ScVCl6 in #162 was studied in hybrid DFT (HSE06), where its net magnetization equals 0.25 Bohr magnetons per atom.
Within DFT-PBEsol, Ba2ScTaO6 in #123 (remark: doubtful) is found to have an electron effective mass of 0.43 m_0.
ZrRuSi in #189 (under 12 GPa) was studied in DFT (r2SCAN) (remark: doubtful), where its electronic density of states near the Fermi level (within about 0.2 eV) equals 0.392 states/eV per atom.
Within PBE+D3(BJ), InGaSeTe in #160 ((0001) in-plane biaxial strain of +1.5%, no out-of-plane cell relaxation) is found to have a ⟨dNN⟩ of 2.655 Å, a smallest first-neighbour distance of tellurium of 2.813 Å and a distance from tellurium to the furthest atom in its first coordination sphere of 2.813 Å.